Computed values

Formula	Symmetry	Case	Theory	Density of states N(E) averaged over approximately E_F ± 0.4 eV [states/eV per atom]
Ir4Y2GeSi3	P-4m2	neutral germanium on the iridium site (site 2 of 3), calculated in a cell of 30 atoms	HSE06	0.366
Sc3Si2	P4/mbm	aluminum substituting for silicon, 1/12 substitution	HISS	0.548
G-phase Al12Mn	-	silver substituting for manganese, 1/4 substitution	PBEsol	0.336
Al5Ga2Ag	C2/m	zinc substituting for silver, 1/4 substitution	HSE12s	0.306